| compound | space group | system | functional | DOS near EF (about ±0.4 eV) [states/eV per atom] |
|---|---|---|---|---|
| Ti4CoNi3Si4 | Pm | -4.5% uniaxial strain along [010] | r2SCAN+rVV10 | 0.562 |